Simulation summary

When tetragonal RbBi (space group P4/mmm) is calculated with GGA-PBE, the near-Fermi-level density of states (DOS, window half-width ≈ 0.2 eV) is 0.393 states/eV per atom and the average Fermi velocity is 9.686 10⁵ m/s. When trigonal CdSn2Te3 (space group P-3m1) is calculated with r²SCAN (remark: doubtful), the near-Fermi-level density of states (DOS, window half-width ≈ 0.2 eV) is 0.058 states/eV per atom. We ran DFT-LDA on orthorhombic CoNiGeSi (space group Pmn21) and found that its a is 3.200 Å, its length of lattice vector b is 5.209 Å, its c-axis lattice parameter is 5.744 Å, its density ρ is 7.573 g cm⁻³ and its average distance from each atom to its closest neighbor is 2.263 Å. When monoclinic LaLuY2O6 (space group Pm) is calculated with GGA-PBE (remark: doubtful: it includes the strain energy of another functional's geometry), the formation energy from the elements is -3.4 eV per atom.